Computed values

Within PET-OMAD-S+D3(BJ) (machine-learned potential), Ga₂B₄As₃Sb₃ (P3m1, #156) is found to have a bulk modulus of 94 GPa.
ordered Hf₀.₅Zr₀.₅N (P6̄m2, #187) (initial symmetry P6̄m2) was studied in r²SCAN, where its DOS within ~0.2 eV of EF equals 0.257 states/eV per atom.
V2Co3NiSi6 (R3m) was studied in r²SCAN, where its E_f equals -0.31 eV atom⁻¹.
AgCrNb₂ (P4/mmm, #123) was studied in r²SCAN, where its V/N equals 16.4 Å3/atom.
ZnAu2Ga (P63/mmc) (at 7.5 GPa) was studied in GGA-PBEsol, where its DOS within ~0.2 eV of EF equals 0.187 states/eV per atom.
Within r²SCAN+D3(BJ), CO₂-III (Cmce, #64) (at 2 gigapascals) (remark: doubtful: two programs disagree under rVV10) is found to have a directionally averaged hole effective mass (harmonic mean) of 2.385 m_0.
Mo₄W₅Ta (P4/mmm, #123) was studied in EAM (force field), where its frequency of the lowest Γ-point optical mode (negative values denote imaginary frequencies) equals 57.56 cm⁻¹.
HfTi₃CN₃ (P4/mmm, #123) was studied in rVV10, where its E_f equals -1.53 eV atom⁻¹.
Ga₅PdRu₄ (P4/mmm, #123) was studied in PBEsol+DMFT, where its calculated bandgap equals 0.00 eV.
ZnPb₃S₄ (P4̄3m, #215) (lattice parameters set to Pb₃ZnSe₄ values) was studied in GGA-PBEsol, where its lowest photon energy hν with α ≥ 10 μm⁻¹ equals 1.786 eV, its reflectivity at 589 nm equals 30.57 %, its real refractive index (589 nm) equals 3.266, its extinction coefficient at 589 nm equals 0.785, its real refractive index (193 nm) equals 1.209 and its extinction coefficient at 193 nm equals 1.522.
Within r²SCAN, Zn₆AgCuMg (Cm, #8) is found to have a V/N of 14.6 Å3/atom.
Within GGA-PBEsol, GdSbSO2 (Cm) is found to have a maximum site-projected spin moment of 6.772 μB.
Within GGA-PBEsol, Co₅Si (P3̄m1, #164) is found to have an E_f of -0.17 eV atom⁻¹.
Within HSE, Ta4MoRuC2N4 (Cm) (+0.5% biaxial strain in the (001) plane) is found to have a DOS within ~0.4 eV of EF of 0.261 states/eV per atom.
MgB₄ (Pnma, #62) ((100) biaxial strain, ε = +2.4%) was studied in r²SCAN, where its me* equals 0.44 m_0.
Within r²SCAN-L, Cl (C2/m, #12) (remark: doubtful) is found to have a directionally averaged hole effective mass (harmonic mean) of 1.301 m_0.
Ni₁₀Mn (C2/m, #12) (under uniaxial strain of +1.2% in the [010] direction) was studied in GGA-PBEsol, where its V/N equals 10.6 Å3/atom.
Within HSE, ZnHg₂Cd₃Te₆ (Cm, #8) ((001) biaxial strain, ε = +3%) is found to have a calculated bandgap of 0.71 eV.
Ag₂Sb₂MnS₆ (C2/m, #12) was studied in PBEsol+DMFT, where its highest long-lived on-site d-electron moment in the paramagnetic (PM) phase equals 4.455 μB and its largest instantaneous d-shell magnetic moment equals 4.505 μB.
Within r²SCAN, TaHfC₂ (R3̄m, #166) ((101̄0) biaxial strain, ε = -2%) is found to have a V/N of 11.4 Å3/atom.
InTlNa₂I₄ (Imma, #74) was studied in PET-MAD-S 1.6 (machine-learned potential), where its E_f equals -1.16 eV atom⁻¹.
Within AM05+U+SOC, BiCrCl6 (C2) (on the lattice of BiCrBr6) is found to have a maximum site-projected spin moment of 3.106 μB and a maximum absolute m_orb over all atomic sites of 0.032 μB.
When unstrained IrNb3 (A15, Pm-3n) is measured, the band gap is 0 eV (a metal, no gap). Within DFT-LDA, A15 IrNb₃ ((111) biaxial strain, ε = -1.2%) is found to have a calculated bandgap of 0.00 eV.
Within DFT-LDA, ZnY₂Si (P4/mmm, #123) is found to have a mean Fermi speed of 3.754 10⁵ m/s.
Within r²SCAN, Mo3Ir4Co (Cmm2) is found to have an E_f of -0.06 eV atom⁻¹.
Ga5Al2Sb7 (I-4m2) (+2.4% uniaxial strain along [001]) was studied in LAK, where its directionally averaged hole effective mass (harmonic mean) equals 0.113 m_0.
Within PET-OMAD-S (machine-learned potential), AlAgMg₂Te₄ (I4̄2m, #121) is found to have a C44 of 18.75 GPa, a VRH Poisson's ratio of 0.338, a polycrystalline P-wave velocity of 3.605 km s⁻¹, an aggregate shear-wave velocity VS of 1.784 km s⁻¹ and a Debye temperature ΘD from the average sound velocity of 188.5 K.
Within GGA-PBEsol, NiCoFeMn (I4̄m2, #119) (at 3 gigapascals) is found to have a DOS within ~0.2 eV of EF of 1.153 states/eV per atom, a mean Fermi speed of 2.536 10⁵ m/s, a spin polarization ratio near the Fermi energy of 37.05 %, a maximum site-projected spin moment of 1.847 μB, a magnetocrystalline anisotropy per atom (positive favours an easy axis over an easy plane) of 0.026 meV atom⁻¹ and a K_MCA (> 0 for an easy axis) of 0.413 MJ/m³.
ordered BaRu₂As₁.₅P₀.₅ (Amm2, #38) was studied in SevenNet-l3i5 (machine-learned potential), where its Voigt–Reuss–Hill shear modulus equals 30.03 GPa, its polycrystalline Young's modulus (Hill) equals 79.17 GPa, its VRH Poisson's ratio equals 0.318, its polycrystalline P-wave velocity equals 3.954 km s⁻¹, its aggregate shear-wave velocity VS equals 2.043 km s⁻¹ and its Debye temperature ΘD from the average sound velocity equals 244.6 K.
Within GGA-PBEsol, W₂Sr₂N₅ (C2/m, #12) is found to have a DOS within ~0.2 eV of EF of 0.181 states/eV per atom.
Within PET-MAD-S 1.6 (machine-learned potential), Sc₃BP₄ (R3m, #160) is found to have a V/N of 22.2 Å3/atom.
Within HSE, ferroelectric TaLiO₃ (R3c, #161) (shear strain of +1.12% between the [0001] and [112̄0] directions) is found to have a me* of 0.92 m_0.